First-principles data

## tetragonal B₂MnNb₂ (space group No. 127)
r²SCAN results
nearest neighbours (B–B): 1.83 Å
nearest neighbours (Mn–B): 2.40 Å
nearest neighbours (Nb–B): 2.41 Å

## MoTe2O7 (space group P21/c)
r²SCAN results
nearest neighbours (Mo–O): 1.71 Å
nearest neighbours (Te–O): 1.87 Å